According to r2SCAN meta-GGA, CdIn3GeN5 [C2221] has a volume of 14.6 Å³ per atom.